DFT results

transition state for the oxidative addition reaction Ru(CH2CHCHCH2)(CO)2 + NH3 → RuH(CH2CHCHCH2)(NH2)(CO)2 in the gas phase, on the singlet potential energy surface by ωB97X-D3(BJ) => r(N–H) for the bond being broken 1.65 Å, N–H Mayer BO (bond being broken) 0.31, length of the forming Ru–N bond 2.16 Å, Ru–N Mayer bond order (forming bond) 0.65, length of the forming Ru–H bond 1.59 Å, Ru–H Mayer bond order (forming bond) 0.60
the transition state of the gas-phase oxidative addition NiCl2 + NH3 → NiH(NH2)Cl2, singlet path by ωB97X-V => r(N–H) for the bond being broken 1.95 Å, N–H Mayer BO (bond being broken) 0.20, length of the forming Ni–N bond 1.78 Å, Ni–N Mayer bond order (forming bond) 1.04, length of the forming Ni–H bond 1.40 Å, Ni–H Mayer bond order (forming bond) 0.72
the transition state of the gas-phase oxidative addition Rh(Me-amd)(CO) + NH3 → RhH(Me-amd)(NH2)(CO), singlet path; Me-amd: N,N'-dimethylacetamidinate by ωB97X-D3(BJ) => r(N–H) for the bond being broken 1.65 Å, N–H Mayer BO (bond being broken) 0.36, length of the forming Rh–N bond 2.02 Å, Rh–N Mayer bond order (forming bond) 0.66, length of the forming Rh–H bond 1.54 Å, Rh–H Mayer bond order (forming bond) 0.71
gaseous NHBr⁻, triplet, in loosely held pieces, anion of: bromohydridonitrogen by ωB97X-D3(BJ) => distance between N and H 1.050 Å, distance between N and Br 3.490 Å, bond angle ∠(Br–N–H) 0 degrees
transition state for the oxidative addition reaction Rh(CH2CHCH2)(CO)2 + NH3 → RhH(CH2CHCH2)(NH2)(CO)2 in the gas phase, on the singlet potential energy surface by ωB97X-D3(BJ) => r(N–H) for the bond being broken 1.61 Å, N–H Mayer BO (bond being broken) 0.37, length of the forming Rh–N bond 2.11 Å, Rh–N Mayer bond order (forming bond) 0.60, length of the forming Rh–H bond 1.57 Å, Rh–H Mayer bond order (forming bond) 0.61
transition state for the oxidative addition reaction RhCl(PF3)2 + NH3 → RhH(NH2)Cl(PF3)2 in the gas phase, on the singlet potential energy surface by ωB97X-D3(BJ) => r(N–H) for the bond being broken 1.77 Å, N–H Mayer BO (bond being broken) 0.31, length of the forming Rh–N bond 1.98 Å, Rh–N Mayer bond order (forming bond) 0.80, length of the forming Rh–H bond 1.55 Å, Rh–H Mayer bond order (forming bond) 0.70
the transition state of the gas-phase oxidative addition IrCl3 + NH3 → IrH(NH2)Cl3, triplet path by ωB97X-D3(BJ) => r(N–H) for the bond being broken 1.56 Å, N–H Mayer BO (bond being broken) 0.29, length of the forming Ir–N bond 1.95 Å, Ir–N Mayer bond order (forming bond) 0.91, length of the forming Ir–H bond 1.60 Å, Ir–H Mayer bond order (forming bond) 0.69
reactant complex of the gas-phase oxidative addition Mo(CH2CHCH2)Cp(CO) + NH3 → MoH(CH2CHCH2)(NH2)Cp(CO), calculated as a singlet by ωB97X-D3(BJ) => distance between the N and H atoms whose bond is broken in the reaction 1.01 Å, N-H Mayer bond order (bond broken by the reaction) 0.97, Mo-N internuclear distance for the bond formed in going from reactants to products 2.28 Å, MBO of the Mo–N bond that forms in the reaction 0.39, Mo-H internuclear distance for the bond formed in going from reactants to products 2.78 Å, MBO of the Mo–H bond that forms in the reaction 0.00
gaseous NHF⁻, triplet, in loosely held pieces, anion of: fluorohydridonitrogen by ωB97X-D3(BJ) => distance between N and H 1.097 Å, distance between N and F 2.605 Å, bond angle ∠(F–N–H) 0 degrees
the reactant complex of the gas-phase oxidative addition Ir(Me-amd)(CO) + NH3 → IrH(Me-amd)(NH2)(CO), singlet; Me-amd: N,N'-dimethylacetamidinate by ωB97X-D3(BJ) => distance between the N and H atoms whose bond is broken in the reaction 1.02 Å, N-H Mayer bond order (bond broken by the reaction) 0.97, Ir-N internuclear distance for the bond formed in going from reactants to products 2.12 Å, MBO of the Ir–N bond that forms in the reaction 0.52, Ir-H internuclear distance for the bond formed in going from reactants to products 2.65 Å, MBO of the Ir–H bond that forms in the reaction 0.00
gaseous NH3, name: ammonia by ωB97X-D3(BJ) => r(N-H) (center to ligand) 1.013 Å, H–N–H angle 107 degrees
the gas-phase oxidative addition CoCl2 + NH3 → CoH(NH2)Cl2 by ωB97X-D3(BJ) (remark: a species has a lower, rearranged form; a species is a high-lying doublet, not what would really form) => product N-H distance for the bond that was broken 1.99 Å, Mayer bond order between the formerly bonded N and H atoms in the product 0.15, d(Co–N) of the new bond in the product 1.71 Å, Mayer bond index for the Co-N bond formed in the product 1.24, d(Co–H) of the new bond in the product 1.42 Å, Mayer bond index for the Co-H bond formed in the product 0.79